First-principles data

Compound	Space group	Functional	Cell volume per atom [Å^3/atom]
F₆K₂Ni	Fm-3m	DFT (r2SCAN)	14